Simulation summary

With PET-OMat-S (machine-learned potential), we obtain for TaNbCN (Pmma, No. 51) (SL with (m, n) = (1, 1)) a volume of 11.0 Å³ per atom.
With MACE-MPA-0 (machine-learned potential), we obtain for YTaGe2 (Pmc21, No. 26) a formation energy of -0.41 eV per atom.
Calculations on an atomically thin sheet of BN (2L, parallel orientation, N eclipsing N) with DFT (LDA) yield a calculated band gap of 3.94 eV.
With DFT (LDA), we obtain for W2N (R-3m, No. 166) a volume of 11.7 Å³ per atom.
Calculations on ordered CdTe0.5Se0.5 (P4/nmm, No. 129) (SL with (m, n) = (2, 2)) with DFT-PBE yield a volume of 26.4 Å³ per atom.
Calculations on an atomically thin sheet of TaS2 with optB88-vdW yield a work function of 6.07 eV.
Calculations on Cs2LiBi (Cmcm, No. 63) with PET-MAD-S 1.6 (machine-learned potential) yield a volume of 46.2 Å³ per atom.
With DFT-PBE, we obtain for Al2SbAs (P-4m2) (1 + 1 superlattice) a calculated band gap of 0.67 eV.
With DFT-r2SCAN, we obtain for MgScAu6 (P-3m1, No. 164) (SL with (m, n) = (2, 2)) a volume of 17.7 Å³ per atom.
With vdW-DF-cx, we obtain for an atomically thin sheet of LuTlPI (remark: doubtful) an electron affinity of 3.23 eV.
With DFT (LDA), we obtain for an atomically thin sheet of TaSe2 (two monolayers stacked with a 180° twist, selenium above selenium) a work function of 5.67 eV.
Calculations on ordered SnTe0.25S0.25Se0.5 (P4/mmm, No. 123) (SL with (m, n) = (1, 1)) with DFT-HSE06 (remark: doubtful: the step to a band edge, which was taken from another method's bands, may not hold here) yield a calculated band gap of 0.00 eV.
With DFT-PBEsol, we obtain for ordered In0.25Ga0.25Al0.5P (Pm, No. 6) (SL with (m, n) = (1, 1)) (remark: doubtful) a mean electron effective mass of 0.37 electron masses.
With PBE+D3(BJ), we obtain for a sheet of Zn2PI (two layers, parallel, I over P) (remark: doubtful) an ionization potential of 4.43 eV.
Calculations on SrGa2 (I41/amd, No. 141) with DFT-PBEsol yield a density of states within about 0.4 eV of the Fermi level of 0.559 states/eV per atom.
Calculations on Pb3CdTe2Se2 (P21/m, No. 11) (SL with (m, n) = (2, 2)) with DFT (LDA) (remark: doubtful: the gap is so narrow that the bands may be inverted) yield a hole mass (harmonic mean over directions) of 0.188 m_e.
Calculations on Re3Ga (I4/mmm, No. 139) with DFT (LDA) yield a density of states within about 0.4 eV of the Fermi level of 0.999 states/eV per atom.
Calculations on ordered Zr0.5Ti0.5Ge (Pmn21, No. 31) with DFT-PBE yield a density of states within about 0.4 eV of the Fermi level of 0.410 states/eV per atom.
With DFT (LDA), we obtain for In2Al2SSe3 (P3m1) a calculated band gap of 0.90 eV.
With HSE06@PBE, we obtain for an atomically thin sheet of PbSe (two monolayers stacked with a 180° twist, lead above lead) a calculated smallest direct gap of 0.974 eV.
Calculations on Fe2Sb2PS (Pm, No. 6) with TPSS yield a calculated band gap of 0.00 eV.
With PET-OMat-S (machine-learned potential), we obtain for ordered In0.5Al0.25Ga0.25Sb (R3m, No. 160) (SL with (m, n) = (2, 2)) a formation energy of -0.11 eV per atom.
Calculations on an atomically thin sheet of CuI (two monolayers stacked with a 180° twist, iodine over hollow sites) with PBEsol+D3(BJ)+SOC yield an ionization potential of 4.40 eV.
Calculations on ZnHfO3 (R-3c, No. 167) with DFT-PBEsol yield a density of 8.267 g/cm³, a mean distance to the nearest neighbour of 1.949 Å, a lattice constant a of 5.311 Å, a lattice constant c of 14.40 Å and a mean distance from Zn to its 3 nearest neighbours of 1.915 Å.